Calculated properties

| crystal | symmetry | method | result |
|---|---|---|---|
| Sr<sub>3</sub>AlO | Pm-3m | SevenNet-0 (machine-learned potential) | bulk modulus K 39 GPa |
| MgCd<sub>5</sub>HfO<sub>8</sub> | Immm | r2SCAN | average electron effective mass 0.23 m_0 |